1. GdIrH₆ (gadolinium iridium hydride) (F-43m): DFT-HSE06 average volume per atom 10.4 A^3/atom
2. LiMgCdSn (F-43m), wavelength: 250, thickness: 10: PBEsol, from the optical spectrum free-carrier plasma energy 6.87 eV